Simulation summary

chalcopyrite cadmium silicon diphosphide, (001) plane strained biaxially by +0.75%
functional: TASK
mh* (harmonic average over directions): 0.318 m_0
expt.: unstrained CdSiP2 (chalcopyrite, I-42d): hole mass = 0.7 m_e

NbW7 (P4/mmm), +3.6% uniaxial strain along [110]
functional: LDA
density of states within about 0.2 eV of the Fermi energy: 0.401 states/eV per atom

Bi₂S₂Te (R3m)
functional: optPBE-vdW
volume: 30.1 Å3/atom

Ag₄GeS₆Si (P1), [100] axis strained uniaxially by -1%
functional: HSE
calculated bandgap energy: 2.07 eV

BaGeIrO₆ (P312), (0001) plane strained biaxially by +2%
functional: r²SCAN
remark: doubtful: the average over energy may be far from the value at the Fermi level itself, and can even change the other way
density of states within about 0.2 eV of the Fermi energy: 0.187 states/eV per atom

cadmium monosulfide (P3m1)
functional: GGA-PBEsol
remark: doubtful
average high-frequency dielectric constant: 6.481
directionally averaged long-wavelength refractive index: 2.546
expt.: CdS (P63mc): refractive index = 2.44; CdS (wurtzite, P63mc): electronic permittivity = 5.4

indium monobismuthide (P4/mmm)
functional: HSE
remark: doubtful
mean carrier speed at the Fermi energy: 9.947 10⁵ m/s

H₈N₂Si₂ (P2₁/c)
functional: MS-PBEl
remark: doubtful
mh* (harmonic average over directions): 4.157 m_0

Nb₂Pt₃ (Immm)
functional: r²SCAN
ΔHf: -0.73 eV/atom

Ge₄IrNi₂ (R3̄m)
functional: PET-OMat-S (machine-learned potential)
volume: 15.5 Å3/atom

FeIn₅Rh₄ (P4/mmm), using the FeCo₄In₅ cell parameters
functional: TM
density of states within about 0.2 eV of the Fermi energy: 0.409 states/eV per atom
highest spin magnetic moment among all atomic sites: 1.849 Bohr magnetons

As₃Ga₅NP (R3m)
functional: BEEF-vdW
density of states within about 0.2 eV of the Fermi energy: 0.075 states/eV per atom

In₃Ni₄Ti (I4/mmm), using the TiRh₄In₃ cell parameters
functional: r²SCAN
calculated bandgap energy: 0.00 eV

chalcopyrite magnesium germanium diphosphide
functional: HSE
calculated lowest direct band-gap energy E_dir: 2.128 eV
expt.: MgGeP2 (sphalerite, F-43m): band gap = 2.0 eV

Cd₂Cl₆Sr (C2/m)
functional: HSE
calculated lowest direct band-gap energy E_dir: 4.964 eV

AlNaSTe (I2₁2₁2₁)
functional: GGA-PBEsol
calculated lowest direct band-gap energy E_dir: 2.576 eV

BaCaMn4P4 (Pm)
functional: r²SCAN
magnetization M: 1.58 μ_B/atom

Ag₄Sn (C2/m), (100) plane strained biaxially by +3.6%
functional: GAM
volume: 20.2 Å3/atom

CaO₆RuSb₂ (R3), [0001] axis strained uniaxially by -1.5%
functional: OFR2
magnetization M: 0.20 μ_B/atom

In₃Pd₂Y (P6/mmm)
functional: r²SCAN
volume: 21.2 Å3/atom

CuSb₃Sr₂Zn₂ (P6₃/mmc), P = 0.5 GPa
functional: B3LYP
remark: doubtful
calculated lowest direct band-gap energy E_dir: 0.194 eV

Al₃Ge₂Mn₃Si (Amm2)
functional: r²SCAN
volume: 12.5 Å3/atom

Au₃In₂PdSn₃ (P3m1)
functional: GGA-PBEsol
density of states within about 0.2 eV of the Fermi energy: 0.351 states/eV per atom

1T-tantalum(IV) telluride (P3̄m1)
functional: rVV10
ΔHf: -0.23 eV/atom